First-principles data

r2SCAN meta-GGA gives NbCoIrGa in I-4m2 a modulus of rigidity (G) of 84.1 GPa, a Young's modulus E of 226 GPa, a Poisson's ratio σ of 0.34, a theoretical density of 12.3 g cm⁻³, a bulk modulus of 240 GPa and a universal elastic anisotropy index of 1.4.

r2SCAN meta-GGA predicts that rhombohedral AuCuPd₂Mg₄ in R-3m, rhombohedral has a modulus of rigidity (G) of 33.6 GPa, a Young's modulus E of 90.2 GPa, a Poisson's ratio σ of 0.34, a theoretical density of 7.38 g cm⁻³, a bulk modulus of 94.1 GPa and a universal elastic anisotropy index of 3.4.

r2SCAN meta-GGA predicts that LaRh6GeAs3 in P-6m2 has a modulus of rigidity (G) of 66.7 GPa, a Young's modulus E of 179 GPa, a Poisson's ratio σ of 0.34, a theoretical density of 10 g cm⁻³, a bulk modulus of 189 GPa and a universal elastic anisotropy index of 0.16.

r2SCAN meta-GGA predicts that tetragonal Cu₂BaSbAs in P4/nmm, tetragonal has a modulus of rigidity (G) of 31.1 GPa, a Young's modulus E of 80.8 GPa, a Poisson's ratio σ of 0.30, a theoretical density of 7.01 g cm⁻³, a bulk modulus of 67.1 GPa and a universal elastic anisotropy index of 0.06.

r2SCAN+rVV10 gives hexagonal WSe₂ (tungsten diselenide) in P6₃mc, hexagonal a modulus of rigidity (G) of 30.8 GPa, a Young's modulus E of 76.7 GPa, a Poisson's ratio σ of 0.25, a theoretical density of 9.07 g cm⁻³, a bulk modulus of 35.4 GPa and a universal elastic anisotropy index of 8.4. Experiment gives WSe2 (P63/mmc) a Young's modulus of 258.6 GPa (monolayer) and a bulk modulus of 72 GPa. Experiment gives WSe2 (hexagonal, P63/mmc) a density of 9 g/cm³.

r2SCAN meta-GGA predicts that ν-dysprosium borate has a modulus of rigidity (G) of 60.6 GPa, a Young's modulus E of 154 GPa, a Poisson's ratio σ of 0.27, a theoretical density of 6.66 g cm⁻³, a bulk modulus of 82.4 GPa and a universal elastic anisotropy index of 3.3. Experiment gives it a density of 7.113 g/cm³ (χ-DyBO3 (triclinic), polymorph made under high pressure).

r2SCAN meta-GGA gives Ti4IrZn3 in P4/mmm a modulus of rigidity (G) of 52.4 GPa, a Young's modulus E of 140 GPa, a Poisson's ratio σ of 0.34, a theoretical density of 7.95 g cm⁻³, a bulk modulus of 144 GPa and a universal elastic anisotropy index of 2.5.

r2SCAN+U gives tetragonal Co₂GdBaO₅ in P4/mmm, tetragonal a modulus of rigidity (G) of 67.2 GPa, a Young's modulus E of 174 GPa, a Poisson's ratio σ of 0.29, a theoretical density of 7.11 g cm⁻³, a bulk modulus of 136 GPa and a universal elastic anisotropy index of 0.83.

r2SCAN meta-GGA gives orthorhombic Al₅Cu₄La₂ in Fmmm, orthorhombic a modulus of rigidity (G) of 41.2 GPa, a Young's modulus E of 106 GPa, a Poisson's ratio σ of 0.28, a theoretical density of 5.42 g cm⁻³, a bulk modulus of 78.0 GPa and a universal elastic anisotropy index of 1.4.

r2SCAN meta-GGA gives tetragonal ordered AgGa₀.₅Al₀.₅O₂ in I-4, tetragonal a modulus of rigidity (G) of 21.2 GPa, a Young's modulus E of 60.0 GPa, a Poisson's ratio σ of 0.42, a theoretical density of 5.97 g cm⁻³, a bulk modulus of 118 GPa and a universal elastic anisotropy index of 0.64.

r2SCAN meta-GGA gives monoclinic CoSrN₃ in C2/m, monoclinic a modulus of rigidity (G) of 15.5 GPa, a Young's modulus E of 42.4 GPa, a Poisson's ratio σ of 0.37, a theoretical density of 3.77 g cm⁻³, a bulk modulus of 48.4 GPa and a universal elastic anisotropy index of 3.5.

r2SCAN+rVV10 gives BaSr3S4 in P4/mmm a modulus of rigidity (G) of 32.7 GPa, a Young's modulus E of 81.0 GPa, a Poisson's ratio σ of 0.24, a theoretical density of 3.82 g cm⁻³, a bulk modulus of 51.8 GPa and a universal elastic anisotropy index of 0.69.